Computed values

Crystal; Space group; Case; Theory; Result
cesium lead bromide (Cs2PbBr4); C2/m; (010) plane strained biaxially by -1%; PBEsol; "strain energy 0.669 meV per atom; average in-plane normal stress (+ tensile, − compressive) -0.281 GPa"
Sr6S5Se; C2/m; (001) plane strained biaxially by +1.5%; r²SCAN+D3(BJ)-ATM; "strain energy 3.635 meV per atom; average in-plane normal stress (+ tensile, − compressive) 1.376 GPa"
ZnSiN2; R3m; +6.75% shear strain between [1-100] and [0001]; MS1; "strain energy 11.37 meV per atom; shear stress 5.136 GPa"
Si7C; Pmm2; under uniaxial strain of +2.4% in the [010] direction, other dimensions fixed; PBEsol; "strain energy 6.286 meV per atom; uniaxial stress σ (positive in tension) 4.666 GPa"
MgYScPt2; I-4m2; +1% biaxial strain in the (001) plane; PET-OMat-S (machine-learned potential); "strain energy 1.423 meV per atom; average in-plane normal stress (+ tensile, − compressive) 1.063 GPa"
Cd2Zn3S3Se2; Imm2; +3% biaxial strain in the (010) plane, other dimensions held; MACE-MPA-0+D3(BJ) (machine-learned potential); "strain energy 17.61 meV per atom; average in-plane normal stress (+ tensile, − compressive) 3.813 GPa"
magnesium mercury zinc sulfide (MgHgZn2S4); R3m; under biaxial strain of +2.4% in the (0001) plane, other dimensions fixed; LDA; "strain energy 11.58 meV per atom; average in-plane normal stress (+ tensile, − compressive) 3.494 GPa"
GeBi4Te7; P-3m1; (0001) plane strained biaxially by -3%; GFN1-xTB (tight binding); "strain energy 8.639 meV per atom; average in-plane normal stress (+ tensile, − compressive) -1.661 GPa"
FePt2Ni; P4/mmm; +1% biaxial strain in the (001) plane, other dimensions held; EAM (force field); "strain energy 3.584 meV per atom; average in-plane normal stress (+ tensile, − compressive) 4.436 GPa"
magnesium zinc oxide (Mg3ZnO4); R-3m; uniaxial strain ε = -0.8% along [1-100]; rigid-ion Morse (force field); "strain energy 0.503 meV per atom; uniaxial stress σ (positive in tension) -2.142 GPa"
scheelite LaNbO4; -; uniaxial strain ε = -3% along [001]; PET-OMat-S (machine-learned potential); "strain energy 5.240 meV per atom; uniaxial stress σ (positive in tension) -3.935 GPa"
Al2AsSb; R3m; +3% uniaxial strain along [0001], other dimensions held; r2SCAN; "strain energy 9.250 meV per atom; uniaxial stress σ (positive in tension) 3.710 GPa"